DFT results

Q: What does r2SCAN+rVV10 give for TcReTlO8 (P-1)?
A: The calculated density is 5.71 g cm⁻³ and the cohesive energy is 5.07 eV per atom.

Q: What does r2SCAN+D4 give for HfAl4S8 (P2/m) (element: S)?
A: The surface V_S formation energy is 2.95 eV.